Calculated properties

We ran GGA-PBE on MoW2Si6 (Immm) and found that its E_form is -0.4 eV/atom.